Crystal	Symmetry	System	Functional	Result
tetragonal YRu2Si2(001) surface	I4/mmm	a half-occupied layer of Y termination above Si	r²SCAN	outward displacement of the outermost Y atoms relative to the slab centre -0.44 Å
tetragonal Ca5Au3(001) surface	I4/mcm	a half-occupied layer of Au termination above 2 Ca	r²SCAN	outward displacement of the outermost Au atoms relative to the slab centre -0.69 Å